DFT results

Task: estimate the r2SCAN result for CuInSn (I-4m2, No. 119).
Answer: cell volume per atom 21 A^3/atom

Q: What does optPBE-vdW give for RhCu (I4<sub>1</sub>/amd, No. 141)?
A: The cell volume per atom is 13 A^3/atom.